Calculated properties

Calculations on a 2D sheet of Hf₄S₃Te₄Se with SevenNet-l3i5 (machine-learned potential) yield an energy of mixing from Hf4S3Se5 and Hf4S3Te5 as such sheets of -4.863 meV/atom.